| Compound | Space group | System | Method | Remark | Result |
|---|---|---|---|---|---|
| Z-phase TaCrN | - | - | r2SCAN | without LO-TO splitting | highest phonon wavenumber at q = 0 (without LO–TO splitting) 589 cm^-1 |
| Ba2ZrHfO6 | P4/mmm | - | PBEsol | - | cell volume per atom 14.5 Å³ per atom |
| ordered InSbSe0.5S0.5Te2 | P2/m, No. 10 | keeping the Bi2Sb2SeSTe4 lattice | rVV10 | without LO-TO splitting | highest phonon wavenumber at q = 0 (without LO–TO splitting) 164 cm^-1 |
| Sn3PbO8 | Pm, No. 6 | - | r2SCAN | - | electron effective mass m* 0.18 m_0 |
| ordered ZrAs0.5P0.5 | R3m, No. 160 | - | MACE-MPA-0 (machine-learned potential) | - | B0 126 GPa |
| La5YAu4Cd2 | I4mm, No. 107 | - | r2SCAN | without LO-TO splitting | highest phonon wavenumber at q = 0 (without LO–TO splitting) 131 cm^-1 |
| Ti2Nb2C3 | I4/mmm, No. 139 | keeping the Ti2W2C3 lattice | HSE06 | - | density of states within about 0.2 eV of the Fermi energy 0.416 states/eV per atom |
| Ba2SeH2 | I4/mmm, No. 139 | - | LDA | - | lowest optical-branch frequency at the BZ center (negative for an imaginary mode) 77.19 cm^-1 |
| ZnSiN2 | R3m, No. 160 | - | DD-r2SCANH | - | theoretical direct gap Eg,dir 2.389 eV |
| Y2CuZnAs2O2 | P-4m2, No. 115 | ε_biax = +0.8% in the (110) plane | HSE06 | - | cell volume per atom 17.1 Å³ per atom |
| LaBiAl2O6 | R3, No. 146 | - | PBEsol | doubtful: two programs disagree under PBEsol | birefringence (ne − no) -0.036 |
| Ba3GeS3O2 | Cmm2 | - | mBEEF | doubtful | electron effective mass m* 0.76 m_0 |